{"formula": "amorphous In-Ga oxide (In:Ga = 1:2)", "case": "O vacancy holding one H (charge 0; as H on metal; the missing O was bonded to 3 Ga; nearest metals Ga at 1.6 Å, Ga at 2.2 Å, Ga at 2.6 Å, Ga at 2.8 Å and Ga at 3.1 Å)", "xc": "HSE06 on r2SCAN geometries", "remark": "not checked against measurements; a learned potential made the glass; this form is never the stable one in HSE06", "In, Ga and H hyperfine-induced ESR width (SD of the full spectrum about its centre) [mT]": 206.7, "rms width of the whole ESR spectrum from In, Ga and H hyperfine coupling with the dominant nucleus omitted [mT]": 54.5, "participation ratio (PR) of the spin density as a fraction of a roughly 180-atom cell": 0.040}
{"formula": "amorphous InGaZnO4 of low density (5.53 g/cm³)", "case": "O vacancy holding one H (charge 0; as H on metal; the missing O was bonded to 1 In, 1 Ga and 1 Zn; nearest metals Ga at 1.7 Å, Zn at 2.2 Å, In at 2.6 Å, Zn at 3.1 Å and Zn at 3.5 Å)", "xc": "r2SCAN", "remark": "not checked against measurements; a learned potential made the glass; this form is never the stable one in HSE06", "In, Ga and H hyperfine-induced ESR width (SD of the full spectrum about its centre) [mT]": 650.9, "rms width of the whole ESR spectrum from In, Ga and H hyperfine coupling with the dominant nucleus omitted [mT]": 22.6, "participation ratio (PR) of the spin density as a fraction of a roughly 170-atom cell": 0.027}